DFT results

| crystal | space group | functional | bulk modulus K [GPa] |
|---|---|---|---|
| rhombohedral ZnAl4 | R-3m | r²SCAN | 92 |